crystal  space group  theory  cell volume per atom [Å3/atom]
strontium bismuth telluride (SrBi4Te4)  P-3m1, No. 164  r2SCAN+rVV10  35
aluminum telluride (AlTe2)  P-3m1, No. 164  rev-vdW-DF2  28
SrCaGaTaO6  Pc  r²SCAN  12
calcium gold arsenide (Ca2AuAs)  P21/m, No. 11  r²SCAN  25